tetragonal Ta$_4$MnCo (I422, no. 97); PET-OMat-S (machine-learned potential); elastic constant C44: 64.12 GPa; Poisson's ratio (Hill average): 0.380; longitudinal speed of sound in a polycrystal: 4.364 km/s; transverse speed of sound in a polycrystal: 1.923 km/s; elastic Debye temperature: 257.5 K
H2InI5 (P1); HSE06+D3(BJ); formation energy: -0.6 eV per atom
triclinic BaBSe$_3$ (P1, no. 1); DFT-PBEsol; mean electron effective mass: 0.94 electron masses
tetragonal LaIr$_2$B$_2$N (I4/mmm, no. 139), uniaxially strained by +1.6% along [001], zero transverse strain; hybrid DFT (HSE06) (remark: without LO-TO splitting); highest zone-center phonon frequency: 1035 cm⁻¹
rhombohedral Na$_2$ZnSnCl$_6$ (R3, no. 146); hybrid DFT (HSE06); mean electron effective mass: 0.70 electron masses
trigonal Ti$_3$Al$_3$Si$_2$C$_4$ (P-3m1, no. 164); hybrid DFT (HSE06); lowest optical phonon at the zone centre (negative if imaginary): 31.62 cm⁻¹
triclinic LaLu$_3$S$_8$ (P1, no. 1); DFT-PBEsol; lowest optical phonon at the zone centre (negative if imaginary): 55.18 cm⁻¹; mean electronic relative permittivity: 7.526; long-wavelength refractive index (mean over directions): 2.743
BaSrPd4Sn4 (P-1); BEEF-vdW; volume: 26 Å³ per atom
tetragonal V$_2$ZnCu (P4mm, no. 99); AM05; formation energy: 0.1 eV per atom
tetragonal LaCuP (I4$_1$md, no. 109); HSE12s; density of states within about 0.2 eV of the Fermi level: 0.574 states/eV per atom
tetragonal ZrAlN$_2$ (I4$_1$/amd, no. 141), using the NbAlN$_2$ cell parameters; DFT (r2SCAN); density of states within about 0.2 eV of the Fermi level: 0.201 states/eV per atom
cubic AlAgCu$_4$ (F-43m, no. 216); DFT-PBEsol; bulk modulus: 140 GPa
trigonal Ti$_2$GeO$_6$ (P-31m, no. 162); hybrid DFT (HSE06); calculated band gap: 2.8 eV
hexagonal HfZrCN (P-6m2, no. 187); DFT (r2SCAN); density of states within about 0.2 eV of the Fermi level: 0.237 states/eV per atom
Ag2GaBSe4 (I-4); DFT-PBEsol; mean electron effective mass: 0.09 electron masses
KNaZn3O4 (Cm); DFT-PBEsol (remark: doubtful); hole mass (harmonic mean over directions): 1.040 m_e